Simulation summary

Compound  Space group  Case  Method  Remark  Result
ordered Mg<sub>0.5</sub>Zn<sub>0.5</sub>O  Pmc2<sub>1</sub>  -1.6% axial strain in the [100] direction  DFT (PBEsol)  -  min. optical phonon freq. at Γ (imag. as negative) 91.81 1/cm
InGaAsBi  Pmm2  -  DFT (PBEsol)  -  isotropic shear modulus μ (Hill approximation) 20.20 GPa; polycrystalline Young's modulus (Hill) 53.09 GPa
GaBAsSb  R3m  -  PET-OMat-S (machine-learned potential)  doubtful: it includes the strain energy of another functional's geometry  enthalpy of formation 0.2 eV per atom
RbOs2C6  Fd-3m  -  MACE-MPA-0 (machine-learned potential)  -  volume 18 Å³ per atom
FeLa<sub>2</sub>BiO<sub>6</sub>  R-3  +1.6% [1-100] uniaxial strain, lateral dimensions fixed  DFT (PBE)  -  maximum site-projected spin moment 4.124 μ_B
Ag2H6SeSO10  P1  -  r2SCAN meta-GGA  -  calculated electronic band gap 2.3 eV
ordered GaP<sub>0.25</sub>As<sub>0.5</sub>Sb<sub>0.25</sub>  Pmm2  -  GFN1-xTB (tight binding)  -  K<sub>0</sub> 59 GPa
As<sub>3</sub>Ga<sub>3</sub>N<sub>4</sub>Sb<sub>2</sub>  P3m1  at p = 1 GPa  r2SCAN+rVV10  -  volume 17 Å³ per atom
Cu4Co3Ni  P4/mmm  -  DFT (PBE)  -  enthalpy of formation 0.2 eV per atom
Ge<sub>2</sub>SiN<sub>4</sub>  P2<sub>1</sub>/m  +2% axial strain in the [001] direction  PET-MAD-S 1.6 (machine-learned potential)  -  E<sub>strain</sub> 3.682 meV/atom; σ<sub>uniaxial</sub> (tensile > 0) 5.109 GPa
sulphotsumoite (Bi<sub>3</sub>Te<sub>2</sub>S)  -  -  PET-OMat-S+D3(BJ) (machine-learned potential)  -  enthalpy of formation -0.2 eV per atom
NbP  I4<sub>1</sub>md  at p = 6 GPa  DFT (PBEsol)  -  dilatation ΔV/V -2.751 %